Computed values

optB88-vdW//r2SCAN+rVV10 run on bare TiN(100), reaction GaMe3 → GaMe2* + Me* (GaMe3 = trimethylgallium) at a full inhibitor layer of aniline (bound by aniline → C6H6N* + ½ H2; 4.5 per nm²), less one molecule per cell,, 1.78 nm² cell (remark: not checked against measurements; from a constrained structure, not a true saddle) finished: TS energy relative to separated reactants = -0.25 eV, reaction barrier from the adsorbed state = 0.66 eV, shift of the transition-state energy by the inhibitor, inhibited less uninhibited surface, each at its best site = -0.19 eV
optB88-vdW//r2SCAN+rVV10 run on amorphous InGaZnO₄ film surface with an areal OH density of 6.9/nm², reaction O-H* + Hf(OtBu)4 → O-Hf(OtBu)3* + tBuOH (Hf(OtBu)4 = tetrakis(tert-butoxo)hafnium), 2.33 nm² of surface per supercell (remark: not checked against measurements; one patch of a glass that a learned potential made; the slab has a lower form) finished: ΔEr for forming the adsorbed products from the non-interacting reactants = -2.77 eV, reaction energy from the separated reactants to the separated products = -2.01 eV, byproduct desorption energy, E_des = 0.75 eV
ωB97M-V//r2SCAN+rVV10 run on amorphous HfO₂ film surface with an areal OH density of 6.7/nm², reaction O-H* + HfCp(OMe)3 → O-Hf(C5H5)(OMe)2* + MeOH (HfCp(OMe)3 = (cyclopentadienyl)trimethoxohafnium) at a full inhibitor layer of butanethiol (bound by BuSH + OH* → C4H9S* + H2O; 3.3 per nm²), 1.19 nm² of surface per supercell (remark: not checked against measurements; a surface atom is drawn up, over an unknown barrier; one patch of a glass that a learned potential made) finished: ΔEr for forming the adsorbed products from the non-interacting reactants = 0.02 eV, reaction energy from the separated reactants to the separated products = 0.75 eV
r2SCAN+rVV10 run on bare ruthenium(0001), reaction HfCl4 → HfCl3* + Cl* at a full inhibitor layer of 1-hexene (bound by BuCHCH2 → C6H11* + ½ H2; 4.4 per nm²), 1.57 nm² of surface per supercell (remark: not checked against measurements; the inhibitors move aside, over an unknown barrier) finished: ΔEr for forming the adsorbed products from the non-interacting reactants = -0.54 eV
optB88-vdW//r2SCAN+rVV10 run on a-SiO₂ surface covered with fluorine at 4.1 atoms/nm², (1-ethyl-1,4-cyclohexadiene)(ethylbenzene)ruthenium adsorbed, 1.45 nm² of surface per supercell (remark: not checked against measurements; crowded by its periodic images; one patch of a glass that a learned potential made; the slab has a lower form) finished: energy of molecular adsorption, with negative values meaning bound = -1.14 eV
optB88-vdW//r2SCAN+rVV10 run on W(110), with half a layer of O in threefold hollows (2×1), reaction [C6H6N]* + MoO2Cl2 → Cl* + [C6H6N]MoO2Cl at a full inhibitor layer of aniline (bound by aniline → C6H6N* + ½ H2; 3.5 per nm²), 1.70 nm² cell (remark: not checked against measurements; an unconfirmed saddle) finished: TS energy relative to separated reactants = 1.19 eV, reaction barrier from the adsorbed state = 1.65 eV
transition-state theory on r2SCAN+rVV10 run on wurtzite CoO(0001) with 5.7 bridging OH per nm² (a model of cobalt's native oxide), MoO2Cl2 adsorbed on a full inhibitor layer of 3-hexyne (bound by hexyne + H* → C6H11*; 2.8 per nm²), less one molecule per cell,, 1.40 nm² cell (remark: not checked against measurements; with estimated vibrations) finished: Arrhenius activation energy of molecular desorption at 400 °C = 2.14 eV, base-10 logarithm of the Arrhenius A factor for non-dissociative desorption in s⁻¹ at 400 °C = 17.7, log10 of the molecular desorption rate constant in s⁻¹ at 250 °C = -2.9, log10 of the molecular desorption rate constant in s⁻¹ at 400 °C = 1.7, log10 of the molecular desorption rate constant in s⁻¹ at 550 °C = 4.6
transition-state theory on r2SCAN+rVV10 run on bare copper(111), reaction [C6H6N]* + Cu(hfac)2 → hfac* + [C6H6N]Cu(hfac) (Cu(hfac)2 = bis(hexafluoroacetylacetonato)copper) at a full inhibitor layer of aniline (bound by aniline → C6H6N* + ½ H2; 5.4 per nm²), less one molecule per cell,, lateral cell area 1.48 nm², under 10 Pa of gas (remark: not checked against measurements; a product has no bond to the surface, and might desorb; a surface atom is drawn up, over an unknown barrier; crowded by its periodic images; no saddle was found; the products lie above the transition state; with estimated vibrations) finished: log10 of the site-normalized net reaction rate in s⁻¹ at 150 °C, with competing channels neglected = -28.6, log10 of the site-normalized net reaction rate in s⁻¹ at 250 °C, with competing channels neglected = -22.4, log10 of the site-normalized net reaction rate in s⁻¹ at 350 °C, with competing channels neglected = -18.2